First-principles data

r2SCAN run on V2GaC in P63/mmc finished: √⟨u²⟩ per Cartesian component for V at 0 K = 0.036 Å, √⟨u²⟩ per Cartesian component for Ga at 0 K = 0.041 Å, √⟨u²⟩ per Cartesian component for C at 0 K = 0.049 Å
HSE06+SOC run on ZnGa2SeS3 in P1, electrons finished: max. power factor/τ (Seebeck magnitude ≥ 100 μV/K, T = 300 K) = 1.9 ×10¹⁰ W/(m K² s), max. power factor/τ (Seebeck magnitude ≥ 100 μV/K, T = 600 K) = 5.2 ×10¹⁰ W/(m K² s), max. power factor/τ (Seebeck magnitude ≥ 100 μV/K, T = 900 K) = 13 ×10¹⁰ W/(m K² s)
r2SCAN+rVV10 run on ZnIn2Te3S in P1, T = 300 K finished: κ_L along a = 4.0 W/mK, LTC along the b-axis = 4.3 W/mK, κ_L along c = 4.3 W/mK
r2SCAN run on indium titanate in Pnma, T = 600 K finished: phonon frequency at which cumulative κ_lat reaches 50% of the total = 60 cm⁻¹, phonon frequency at which cumulative κ_lat reaches 90% of the total = 362 cm⁻¹
r2SCAN+U run on orthorhombic perovskite lanthanum chromite finished: average frequency weighted by the La partial VDOS = 131 cm⁻¹, average frequency weighted by the Cr partial VDOS = 327 cm⁻¹, average frequency weighted by the O partial VDOS = 413 cm⁻¹
r2SCAN run on w-BN in P63mc finished: strongest IR peak position = 1057 cm⁻¹, band strength A of the most intense IR absorption = 1180 km/mol, sum of infrared (IR) band intensities = 1833 km/mol, highest polar longitudinal optical phonon frequency = 1300 cm⁻¹; vs lab value: BN (cubic, F-43m): zone-centre LO phonon = 1305 cm⁻¹ (zero-pressure intercept of linear pressure fit, Raman spectroscopy)
r2SCAN+SOC run on LaYS2F2 in P4mm finished: thermopower S (undoped, a direction, 900 K) = -581 μV/K, intrinsic S_cc(900 K) = -377 μV/K
r2SCAN+rVV10 run on Rb2TeSe4 in C2/m, T = 300 K finished: lattice thermal conductivity along the a axis within a single 100 nm grain = 0.88 W/mK, grain-interior phonon thermal conductivity parallel to b at 100 nm grain size = 0.72 W/mK, c-axis κ_ph within one 100 nm crystallite = 1.2 W/mK
r2SCAN run on Sc3InS6 in R3, T = 600 K finished: lattice contribution to the thermal conductivity = 1.6 W/mK, k_L (no isotope scattering) = 1.6 W/mK, polycrystalline lattice thermal conductivity (100 nm grain size) = 1.3 W/mK, phonon thermal diffusivity = 0.84 mm²/s, ρc_v = 1.88 MJ/(m³ K), heat-capacity-weighted phonon–phonon linewidth in per cent of frequency = 5.1
r2SCAN run on HoMoO4F in P21/c finished: rms displacement u_rms of O along [100] at T = 298 K = 0.105 Å, rms vibrational amplitude of O in the b direction at 298 K = 0.102 Å, square root of the c-axis mean-square displacement (MSD) of O at 298 K = 0.102 Å, rms displacement u_rms of F along [100] at T = 298 K = 0.107 Å, rms vibrational amplitude of F in the b direction at 298 K = 0.098 Å, square root of the c-axis mean-square displacement (MSD) of F at 298 K = 0.093 Å
r2SCAN+U run on Sr2ScMoO6 in P21/c finished: energy above the convex hull = 0.0 meV per atom, mass per unit volume = 5.30 g/cc
r2SCAN run on MgIrF6 in P312 finished: vibrational free energy at 50 K = 56 meV per atom, vibrational free energy at 100 K = 54 meV per atom, vibrational free energy at 200 K = 43 meV per atom, vibrational free energy at 298 K = 24 meV per atom, vibrational free energy at 600 K = -72 meV per atom, vibrational free energy at 1000 K = -257 meV per atom
HSE06+SOC run on BaSc2F8 in C2/m, holes (remark: The holes are so heavy that they may hop rather than move in bands, which the calculation assumes) finished: thermopower S with 1e+18 carriers/cm³ at room temperature = 824 μV/K, thermopower S with 1e+19 carriers/cm³ at room temperature = 625 μV/K, thermopower S with 1e+20 carriers/cm³ at room temperature = 427 μV/K, thermopower S with 1e+21 carriers/cm³ at room temperature = 227 μV/K
r2SCAN run on SrPd2Si2 in I4/mmm finished: λ_ep = 0.57, relative contribution of the three lowest phonon branches to λ = 41 %, SC transition temperature (Tc) = 2.0 K, anisotropic T_c = 2.1 K, superconducting transition temperature from the McMillan formula = 2.4 K, superconducting transition temperature from the Allen–Dynes formula = 2.4 K
r2SCAN run on ordered Ba0.8Sr0.2O in I4/m finished: frequency-pressure slope of the highest phonon mode = 4.8 cm-1/GPa, Grueneisen coefficient of the highest-lying vibrational mode = 1.22, minimum mode Grüneisen parameter γ_min (ω ≥ 50 cm-1) = 0.5, volumetric elastic modulus = 78 GPa
r2SCAN+SOC run on Ca4Nb2O9 in P21/c, electrons finished: thermopower S with 1e+18 carriers/cm³ at 600 K = -705 μV/K, thermopower S with 1e+19 carriers/cm³ at 600 K = -507 μV/K, thermopower S with 1e+20 carriers/cm³ at 600 K = -313 μV/K, thermopower S with 1e+21 carriers/cm³ at 600 K = -135 μV/K
r2SCAN+U run on MoF3 in R-3c finished: √⟨u²⟩ per Cartesian component for Mo at 298 K = 0.102 Å, √⟨u²⟩ per Cartesian component for F at 298 K = 0.135 Å
r2SCAN run on LaCrSe3 in Pnma, T = 300 K finished: frequency ω at which the normalized cumulative κ_L of 100 nm grains reaches 50% = 68 cm⁻¹, frequency ω at which the normalized cumulative κ_L of 100 nm grains reaches 90% = 128 cm⁻¹
HSE06+SOC run on AgGaP2S6 in C2, electrons finished: thermopower S with 1e+18 carriers/cm³ at room temperature = -370 μV/K, thermopower S with 1e+19 carriers/cm³ at room temperature = -183 μV/K, thermopower S with 1e+20 carriers/cm³ at room temperature = -55 μV/K, thermopower S with 1e+21 carriers/cm³ at room temperature = -47 μV/K
r2SCAN run on GaAsO4 in C2221 finished: effective LO phonon energy ħω_LO = 64 meV
r2SCAN+rVV10 run on ordered SrSe0.5S0.5 in R-3m, T = 300 K finished: phonon frequency at which cumulative κ_lat reaches 50% of the total = 68 cm⁻¹, phonon frequency at which cumulative κ_lat reaches 90% of the total = 122 cm⁻¹
r2SCAN run on ordered ZnSn0.5Ge0.5As2 in I-4, T = 300 K finished: lattice thermal conductivity along the a axis within a single 100 nm grain = 6.4 W/mK, grain-interior phonon thermal conductivity parallel to b at 100 nm grain size = 6.4 W/mK, c-axis κ_ph within one 100 nm crystallite = 6.0 W/mK
HSE06+SOC run on Ba2SrB2S6 in C2/m, holes finished: thermopower S with 1e+18 carriers/cm³ at 600 K = 654 μV/K, thermopower S with 1e+19 carriers/cm³ at 600 K = 456 μV/K, thermopower S with 1e+20 carriers/cm³ at 600 K = 262 μV/K, thermopower S with 1e+21 carriers/cm³ at 600 K = 95 μV/K
r2SCAN+U run on ScIn2CrO6 in R3, T = 300 K finished: lattice thermal conductivity along the a axis within a single 100 nm grain = 6.0 W/mK, grain-interior phonon thermal conductivity parallel to b at 100 nm grain size = 6.0 W/mK, c-axis κ_ph within one 100 nm crystallite = 6.2 W/mK